Simulation summary

the gas-phase reaction of the precursor Rh(hfac)(CO) with the co-reactant CH₃CH₂I, giving Rh(C₂H₅)(hfac)I(CO) by oxidative addition (hfac: hexafluoroacetylacetonate) was studied in ωB97X-D3(BJ), where its atomic charge of Rh in the first reactant from Hirshfeld population analysis equals 0.31 e, its r(C-I) for the reacting bond of reactant 2 equals 2.13 angstrom, its Mayer bond order of the reacting C-I bond in the second reactant equals 1.03 and its q(C) (Hirshfeld, reacting atom of reactant 2) equals -0.08 e.